[r2SCAN+D3(BJ)+SOC] Pd₆Cu₂Ge (101̄0) (space group P6̄2m, hexagonal), slab thickness = 12.5 Å: density of states within about 0.2 eV of the Fermi level = 0.430 states/eV per atom
[HISS] Ni₃Sb₂As₂ (010) (space group P2₁/c, monoclinic), slab thickness = 15.9 Å: density of states within about 0.2 eV of the Fermi level = 0.338 states/eV per atom